When CeRuAsO in P4/nmm, #129 is calculated with PBEsol+U+SOC, the density of states within about 0.2 eV of the Fermi level is 1.308 states/eV per atom, the largest spin moment on one atom is 0.521 μB and the largest orbital moment on one atom, in size is 0.513 μB.
When ZrV3 in Fm-3m, #225 (in the TiV3 lattice) is calculated with HSE, the density of states within about 0.2 eV of the Fermi level is 0.970 states/eV per atom and the mean Fermi velocity is 4.895 10⁵ m/s.
We ran r²SCAN on Ta2CoAl3 in R-3m (at 7.5 GPa) and found that its density of states within about 0.2 eV of the Fermi level is 0.721 states/eV per atom, its Drude plasma energy (mean over directions) is 3.518 eV, its Drude plasma energy (in the basal plane) is 3.417 eV, its resistivity times mean free path, ρλ (mean over directions) is 13.67 10⁻¹⁶ Ω m², its resistivity times mean free path, ρλ (in the basal plane) is 14.53 10⁻¹⁶ Ω m² and its resistivity times mean free path, ρλ (along c) is 12.22 10⁻¹⁶ Ω m².
We ran PBEsol+SOC on Mn2SnSe4 in P2/m, #10 and found that its density of states within about 0.2 eV of the Fermi level is 0.169 states/eV per atom, its largest spin moment on one atom is 4.131 μB and its largest orbital moment on one atom, in size is 0.019 μB.